* perovskite sodium trifluoromanganate: r2SCAN meta-GGA c33 95.8 GPa, c44 21.5 GPa, c66 27.8 GPa